Simulation summary

harmonic transition-state theory on optB88-vdW//rev-vdW-DF2 gives the splitting of an adsorbed H2 molecule into 2 H adatoms on Pt(111) (remark: the same calculation in rev-vdW-DF2 missed its lab check on barriers; the path may rise further; probably too high; it probably has a faster way to split; only an estimate, as no saddle converged) a log₁₀ of the forward rate constant kf (s⁻¹) at 200 °C of 11.6, a log₁₀ of the forward rate constant kf (s⁻¹) at 300 °C of 11.7, a log₁₀ of the forward rate constant kf (s⁻¹) at 400 °C of 11.7, a lg(k_rev/s⁻¹) at 300 °C, site-normalised, unit coverages of 8.1 and a log10 of the probability of reaction per surface impingement from the gas at 300 °C of -0.2. r2SCAN+rVV10 predicts that the reaction Cl(g) → Cl(surface) on initially bare Ag(111), after adsorbing 20.8 Cl per nm² (0.86 nm² cell) (remark: this method missed its lab check; a rebuilt layer, which a real surface needn't reach) has an integral reaction energy at this coverage, averaged from zero coverage of -2.72 eV. rev-vdW-DF2 gives the reaction Mo((CH3)3CN)2(N(CH3)2)2* → Mo(CH3C(CH2)(CH3)N)((CH3)3CN)(N(CH3)2)2* + H* on Mo(321) a breaking C-H bond distance at the TS of 1.52 Å, an imaginary frequency of the transition state (magnitude, rigid slab) of 1066 cm^-1, a net Bader charge of the adsorbate at the transition state of -1.91 e and a zero-point vibrational energy correction to the forward reaction barrier of -0.15 eV. PBE0-D3(BJ)/SMD//B3LYP-D4 gives neutral aqueous hydrolysis of GeH2(OH)–SnH3 (a cluster mimicking GeSn) at the Ge–Sn bond (direct mechanism in pure water, no adduct, 3 extra explicit H2O) (remark: this method missed its lab check) a G_rel of the reactant complex (RC) at 25 °C, with the infinitely separated reactants set to zero of 10.9 kJ mol⁻¹, a Gibbs free energy of the first transition state (Ge-O bond formation and Ge-Sn bond cleavage) relative to the separated reactants at 25 °C of 115.6 kJ mol⁻¹, a Gibbs energy with respect to the infinitely separated reactants of the intermediate with the bond cleaved and a new group attached to the centre at 25 °C of 103.0 kJ mol⁻¹, a Gibbs free energy change from the isolated reactants to the second transition state (hydrogen transfer) at 25 °C of 110.9 kJ mol⁻¹ and a free energy of the product complex with respect to the isolated reactants at 25 °C of 33.4 kJ mol⁻¹. r2SCAN meta-GGA predicts that substitutional hydrogen on the oxygen site in o-HfO2 [Pca2_1, no. 29] (lattice site of multiplicity 4 and Wyckoff letter a, bonded to 4 Hf and 3 O, bond lengths averaging 2.33 Å) has a nearest-neighbour H–Hf distance, charge state -1 of 1.91 Å and a H off-site displacement, q = -1 of 1.40 Å. ωB97M-V//ωB97X-D3(BJ) predicts that gaseous Hf(CH2tBu)Cl3 (name: trichloro(neopentyl)hafnium) has an energy change of the cation on relaxation from the neutral geometry (with rearrangement) of -0.89 eV and an anion relaxation energy (E_relaxed − E_neutral geometry) of -0.54 eV. DFT (PBEsol) gives polar o-Hf0.5Zr0.5O2 with 3.12% of the cations replaced by Ba and 1.56% of the O sites left vacant as compensation ((111)-oriented film, ε = +3% (biaxial), one Zr16Hf15BaO63 special quasirandom structure, monodomain, x1 along the long cell axis, x3 along P referenced to fluorite) (remark: not checked against measurements) an elastic modulus C11 of 210 GPa, an elastic modulus C22 of 321 GPa, an elastic modulus C33 of 325 GPa, an elastic modulus C23 of 91 GPa, an elastic modulus C13 of 47 GPa and an elastic modulus C12 of 67 GPa. r2SCAN with a full core hole predicts that an O atom (neighbours Ga at 1.85 Å (which has 4 O), Ga at 1.86 Å (4 O), In at 2.30 Å (6 O); 2.38 Å from the defect) at an O vacancy (charge 0; the missing O was bonded to 1 In and 3 Ga; nearest metals Ga at 1.4 Å, Ga at 1.5 Å, Ga at 2.4 Å, In at 2.4 Å and Ga at 3.2 Å) in amorphous In-Ga-Zn oxide (In:Ga:Zn = 1:3:2) (1 eV broadening, energy scale calibrated to ZnO's measured peak) (remark: not checked against measurements; a learned potential made the glass) has an O K-edge absorption cross section at the 1st of 4 peaks of 1.17 Mb, an O K-edge XAS intensity at the top of peak 2 of 4 (as a cross section) of 1.01 Mb, a σ_peak (O K-edge XAS, peak 3 of 4) of 0.69 Mb and an O K-edge XAS intensity at the top of peak 4 of 4 (as a cross section) of 0.38 Mb. transition-state theory on ωB97M-V//r2SCAN+rVV10 gives the reaction Mg(C5H5)2(g) + NH2* → NH(MgC5H5)* + C5H6(g) (exchange with a surface group; the two bonds swap partners) at a surface Ga atom on otherwise unpassivated Al0.25Ga0.75N(10-10) surface (neighbouring N atom carrying H, lateral cell area 1.29 nm²) (remark: not checked against measurements; a higher saddle may lie on the way; crowded by its periodic images; one random arrangement of the alloy; the saddle covers only a later part of the step) a log10(k/s⁻¹) from the start of the reaction path at 700 °C of 4.2, a log10(k/s⁻¹) from the start of the reaction path at 900 °C of 5.7 and a log10(k/s⁻¹) from the start of the reaction path at 1100 °C of 6.8. ωB97M-V//ωB97X-D3(BJ) gives the gas-phase dissociation MoSF3⁺ → MoF3 + S⁺ (remark: not checked against measurements) a ΔE_diss(0 K) of 5.35 eV. r2SCAN meta-GGA gives the hydrogen-boron pair (H_{i}–B_{Si}) in beta-Si3N4 [P6_3/m, no. 176] (charge 0, C1 symmetry, local vibrational mode: the 3rd highest of 4, mainly a stretch of N-B) (remark: may lie within the host's longitudinal optical band) a harmonic frequency of 1157 cm^-1, a mode wavenumber in the harmonic approximation (defect B as B-10 rather than B-11) of 1180 cm^-1 and a harmonic vibrational frequency with one ¹⁴N atom 1.47 Å from the defect's B replaced by ¹⁵N of 1149 cm^-1. r2SCAN+rVV10 predicts that the reaction Si-Si + NH3 → Si-NH2 + H-Si of one molecule with one Si-Si bond in amorphous SiC:H with a hydrogen content of 42 at.% (simulation cell Si40C44H60) (at one 2.31 Å bond picked as typical, with the attacked Si bonded to 1 H, 2 C and 1 Si, and the leaving Si to 2 C and 2 Si at angles of 103°, 113° and 114° to the bond, before the molecule comes) (remark: the glass is a bond-switching model) has a Bader charge on the attacked Si atom of 2.11 e and an atoms-in-molecules (AIM) net charge of the leaving silicon of 1.54 e.